Computed values

crystal & symmetry & case & method & remark & result \\
\hline
tetragonal SrTiO3 & I4/mcm & Ni on Ti's site, charge -1, spin 1/2, about C1 symmetry & DFT-HSE06 & some of the distortion may be the host's own & net spin on all the Ni atoms 0.94 electrons; net spin on all the O atoms 0.02 electrons; net spin on all the Sr atoms 0.00 electrons; net spin on all the Ti atoms 0.04 electrons \\
rutile SnO2 & P42/mnm & Ni on Sn's site, charge -1, spin 3/2, about D2h symmetry & DD-PBE0 on HSE06 geometries & the ground state is unsure & net spin on all the Ni atoms 2.20 electrons; net spin on all the O atoms 0.79 electrons; net spin on all the Sn atoms 0.01 electrons \\